## SnGe4C (I-4m2), at 1 GPa
GGA-PBEsol results
near-Fermi-level density of states (DOS, window half-width ≈ 0.2 eV): 0.249 states/eV per atom

## MgHfPtPd (F-43m)
GGA-PBEsol results
near-Fermi-level density of states (DOS, window half-width ≈ 0.2 eV): 0.532 states/eV per atom
Fermi-surface average of vF: 6.099 10⁵ m/s
Hill-averaged shear modulus GH: 44.14 GPa
E_Hill: 121.1 GPa
second-order elastic constant C11: 187.4 GPa
second-order elastic constant C12: 142.2 GPa

## Heusler NbRu2Al
MS1 results
near-Fermi-level density of states (DOS, window half-width ≈ 0.2 eV): 0.040 states/eV per atom

## NbPt3 (P4/mmm)
HSE results
near-Fermi-level density of states (DOS, window half-width ≈ 0.2 eV): 0.619 states/eV per atom
Fermi-surface average of vF: 6.594 10⁵ m/s
Hill-averaged shear modulus GH: 94.00 GPa
E_Hill: 251.0 GPa
second-order elastic constant C11: 404.2 GPa
second-order elastic constant C12: 164.2 GPa